PBEsol ΔSCF on r2SCAN+rVV10 geometries predicts that a C atom (in C6H17N2OZr; bonded to 3 H and N; one of 2 alike) of the adsorbed product of the step O-Zr(NEtMe)3* + H2O → O-Zr(NEtMe)2(OH)* + HNEtMe (earlier: Zr(NEtMe)4 binds at O-H and loses NEtMe as HNEtMe) on La2O3(0001) (hexagonal, hydroxylated, 10.0 OH/nm²) (coverage 0.83 per nm²) (remark: its lab check passed, but had no case like this; one of several forms of this termination; the surface is metastable, as it has a lower form; the product may have lower forms; a little less sure, as it converged slowly) has a C 1s BE (vs. E_vac of the adsorbate-free surface, one-point calibration to experiment) of 289.19 eV.